Calculated properties

CrP₂ contact to ZnO (0001̄) / r2SCAN with HSE06 band edges (remark: this method failed its lab check) / Schottky barrier height for electrons: 0.11 eV / Schottky barrier height for holes: 2.39 eV
In₀.₀₆₂₅Ga₀.₉₃₇₅As₀.₇₅P₀.₂₅/In₀.₃₇₅Ga₀.₆₂₅As₀.₀₆₂₅P₀.₉₃₇₅ heterojunction, pseudomorphic on GaAs(110) / HSE06+SOC / ΔE_c (In₀.₃₇₅Ga₀.₆₂₅As₀.₀₆₂₅P₀.₉₃₇₅ relative to In₀.₀₆₂₅Ga₀.₉₃₇₅As₀.₇₅P₀.₂₅): 0.143 eV / ΔE_v (In₀.₀₆₂₅Ga₀.₉₃₇₅As₀.₇₅P₀.₂₅ relative to In₀.₃₇₅Ga₀.₆₂₅As₀.₀₆₂₅P₀.₉₃₇₅): 0.323 eV / theoretical band gap E_g of In₀.₀₆₂₅Ga₀.₉₃₇₅As₀.₇₅P₀.₂₅: 1.415 eV / theoretical band gap E_g of In₀.₃₇₅Ga₀.₆₂₅As₀.₀₆₂₅P₀.₉₃₇₅: 1.881 eV
I4̄2d ZnSnAs₂ (100) covered by Fd3̄m NdPt₂ (100) / r2SCAN+rVV10 with HSE06 band edges (remark: this method failed a lab check: a barrier's change between two metals on one substrate; 4f levels left out) / Schottky barrier height for electrons: 0.20 eV / Schottky barrier height for holes: 0.44 eV
ZrOs contact to diamond (110) / DFT-r2SCAN / interfacial energy: 3.50 J/m²
P4/nmm SnO (001) on a Pm3̄m SrTiO₃ (100) substrate / r2SCAN+rVV10 / work of separation: 0.58 J/m² / shortest distance across the interface: 3.03 Å / potential step due to the interface dipole: -1.05 eV
P6₃/mmc Ho (0001) on a R3̄m RbNdO₂ (0001) substrate / r2SCAN+rVV10 (remark: this method failed a lab check: work of separation) / work of separation: 0.24 J/m²
SrSn₀.₂₅Ti₀.₇₅O₃/La₀.₅Bi₀.₅ScO₃ heterojunction, pseudomorphic on La₀.₅Bi₀.₅ScO₃(001) / a dielectric-dependent hybrid+SOC / ΔE_v (SrSn₀.₂₅Ti₀.₇₅O₃ relative to La₀.₅Bi₀.₅ScO₃): -0.659 eV / theoretical band gap E_g of SrSn₀.₂₅Ti₀.₇₅O₃: 3.708 eV / theoretical band gap E_g of La₀.₅Bi₀.₅ScO₃: 3.841 eV
LaSn3 on H-terminated diamond(001) / DFT-r2SCAN / interfacial energy: 0.65 J/m²
Rh (001)/HfO₂ (101) (tetragonal zirconia structure) interface / r2SCAN+rVV10 / interfacial distance: 1.63 Å
F4̄3m BeTe (110)/I4̄2d AgInS₂ (110) junction / r2SCAN+rVV10 with HSE06 band edges (remark: not checked against measurements) / ΔE_v (BeTe relative to AgInS₂): 0.80 eV / ΔE_c (BeTe relative to AgInS₂): 1.73 eV
P4₂/n Nb₃Si (100) on a P4/nmm ZrS (001) substrate / r2SCAN+rVV10 / work of separation: 2.13 J/m² / shortest distance across the interface: 2.46 Å / contact potential difference (CPD): 0.31 eV
Pm-3m BaZrO3(100) on P63/mmc Ti(10-10) / r2SCAN+rVV10 (remark: this method missed its lab check) / film material's bulk k-value (static, out-of-plane): 50.1 / bulk ε_∞ of the film material along the surface normal: 4.51
Hf on H-terminated diamond(111) / r2SCAN with HSE06 band edges (remark: this method failed its lab check) / Schottky barrier height for electrons: 4.51 eV / Schottky barrier height for holes: 0.79 eV
I-42d ZnSnSb2(110) on F-43m CdTe(110) / DFT-HSE06 (remark: not checked against measurements) / ΔE_v (ZnSnSb₂ relative to CdTe): 0.82 eV / ΔE_c (ZnSnSb₂ relative to CdTe): -0.11 eV
Ta (110)/LiAlO₂ (100) (γ-LiAlO2 type) interface / r2SCAN+rVV10 (remark: this method failed a lab check: a work of adhesion's change between two substrates) / equilibrium wetting angle θ_eq: 125 °
Cmcm YBO₃ (100) on a P6₂22 CrSi₂ (101̄0) substrate / r2SCAN+rVV10 / shortest distance across the interface: 2.00 Å